compound & system & theory & remark & result \\
\hline
SiO2(101) (α-cristobalite, 4.9 single silanols/nm²) & reaction O-Si(OEt)3* + H → O-Si(OEt)2(OCHMe)* + H2 (hydrogen abstraction by a radical; following O-H* + Si(OEt)4 → O-Si(OEt)3* + EtOH; the grafted Si is bonded to one O of the surface), 1.63 nm² supercell & r²SCAN+rVV10 & charges from the smooth valence density & q_Bader(reacting C) at the TS 0.43 e \\
Ru(0001) (clean surface) & reaction BuCHCH2 → C6H11* + H* (by C-H scission; BuCHCH2 = 1-hexene), 1.01 nm² supercell & r²SCAN+rVV10 & - & net Bader charge of the reacting C atom at the TS -0.39 e; net Bader charge of the reacting H atom at the TS -0.04 e \\